DFT results

We ran GGA-PBEsol on Mg2InGa in F222, orthorhombic (remark: doubtful: the cell and its end members may not have kept one structure) and found that its ΔH_mix relative to In3Ga (I4/mmm) and Mg3Ga (I4/mmm) is -62.80 meV per atom.